Computed values

compound  functional  remark  result
crystalline MoTaC2 on amorphous HfO2 with 4.5 O/nm² between them  DFT-r2SCAN  a learned potential made the glass; this method failed its lab check  WF_eff 4.075 eV
crystalline NbTi/ZrO2  DFT-r2SCAN  a learned potential made the glass; this method failed its lab check  WF_eff 3.525 eV
crystalline HfMoN2 on amorphous HfO2 with 4.5 O/nm² between them  DFT-r2SCAN  a learned potential made the glass; this method failed its lab check  WF_eff 4.564 eV
crystalline Re3Ta on amorphous Al2O3 with 4.5 O/nm² between them  DFT-r2SCAN  a learned potential made the glass; this method failed its lab check  WF_eff 4.863 eV
Sr3Be on amorphous Al2O3  DFT-r2SCAN  a learned potential made the glass; this method failed a lab check: effective work function on HfO₂  WF_eff 3.199 eV
crystalline Re/Al2O3, with 2 interfacial O atoms per nm²  DFT-r2SCAN  a learned potential made the glass; this method failed its lab check  WF_eff 4.666 eV
crystalline Ir3Nb/Al2O3, with 2 interfacial O atoms per nm²  DFT-r2SCAN  a learned potential made the glass; this method failed its lab check  WF_eff 5.105 eV
crystalline W3Zr on amorphous HfO2 with 4.5 O/nm² between them  DFT-r2SCAN  a learned potential made the glass; this method failed its lab check  WF_eff 3.873 eV
Pd3Ag/SiO2  DFT-r2SCAN  a learned potential made the glass  WF_eff 4.592 eV; vacuum WF of the gate electrode with the dielectric removed 4.631 eV; work of separation with slabs frozen at the interface geometry 0.392 J m⁻²
largely disordered CaW/HfO2, with 4.5 interfacial O atoms per nm²  DFT-r2SCAN  a learned potential made the glass; this method failed its lab check  WF_eff 3.246 eV
crystalline Ti3VC4/ZrO2  DFT-r2SCAN  a learned potential made the glass; this method failed its lab check  WF_eff 4.576 eV
Pb on amorphous ZrO2  DFT-r2SCAN  a learned potential made the glass; this method failed a lab check: effective work function on HfO₂  WF_eff 4.128 eV